Calculated properties

SmNiGe₂ (space group Cmcm, orthorhombic) by DFT (r2SCAN) → reflectance (450 nm) 48 %, reflectance (550 nm) 46 %, reflectance (633 nm) 49 %, reflectance (650 nm) 50 %
ScHfNb (space group P4/nmm, tetragonal) by DFT (r2SCAN) → reflectance (450 nm) 46 %, reflectance (550 nm) 50 %, reflectance (633 nm) 56 %, reflectance (650 nm) 57 %
VW₂ (space group I4/mmm, tetragonal) by DFT (r2SCAN) → reflectance (450 nm) 54 %, reflectance (550 nm) 55 %, reflectance (633 nm) 58 %, reflectance (650 nm) 58 %
Sc₂HfZr₃N₆ (space group C2/m, monoclinic) by DFT (r2SCAN) → reflectance (450 nm) 7 %, reflectance (550 nm) 85 %, reflectance (633 nm) 90 %, reflectance (650 nm) 90 %
Ca₂PdGa₆ (space group C2/m, monoclinic) by DFT (r2SCAN) → reflectance (450 nm) 62 %, reflectance (550 nm) 65 %, reflectance (633 nm) 64 %, reflectance (650 nm) 64 %
ScAuP2 (space group P4/nmm) by DFT (r2SCAN) → reflectance (450 nm) 47 %, reflectance (550 nm) 55 %, reflectance (633 nm) 53 %, reflectance (650 nm) 53 %
CaAu9Bi2 (space group P63/mmc) by DFT (r2SCAN) → reflectance (450 nm) 51 %, reflectance (550 nm) 54 %, reflectance (633 nm) 58 %, reflectance (650 nm) 58 %
Ca₃Rh₂Pt₂Ge₄ (space group Immm, orthorhombic) by DFT (r2SCAN) → reflectance (450 nm) 51 %, reflectance (550 nm) 55 %, reflectance (633 nm) 56 %, reflectance (650 nm) 56 %
NiZn₈Ga₂ (space group C2/m, monoclinic) by DFT (r2SCAN) → reflectance (450 nm) 74 %, reflectance (550 nm) 70 %, reflectance (633 nm) 70 %, reflectance (650 nm) 70 %
La₂PtAu₃ (space group Pmm2, orthorhombic) by DFT (r2SCAN) → reflectance (450 nm) 43 %, reflectance (550 nm) 35 %, reflectance (633 nm) 46 %, reflectance (650 nm) 48 %
HfPdAs₂ (space group P4/nmm, tetragonal) by DFT (r2SCAN) → reflectance (450 nm) 52 %, reflectance (550 nm) 53 %, reflectance (633 nm) 62 %, reflectance (650 nm) 64 %
LaHfPt2Al (space group I-4m2) by DFT (r2SCAN) → reflectance (450 nm) 42 %, reflectance (550 nm) 50 %, reflectance (633 nm) 54 %, reflectance (650 nm) 58 %